According to HSE, a C interstitial defect in monoclinic hafnium(IV) oxide in P21/c (charge +3, spin 1/2, about C1 symmetry, nucleus: Hf with 7 O at 2.01 to 2.33 Å, 4.52 Å from the atom with the most spin) (remark: this charge is never the stable one; the isotropic part lacks core polarization) has a principal ¹⁷⁷Hf hyperfine value (smallest in size) of 11.2 MHz, a principal ¹⁷⁷Hf hyperfine value (middle in size) of 11.3 MHz and a principal ¹⁷⁷Hf hyperfine value (largest in size) of 14.1 MHz.